DFT results

hybrid DFT (HSE06) gives MnAsO4·H2O in C2/c, No. 15 a calculated lowest direct bandgap of 3.87 eV.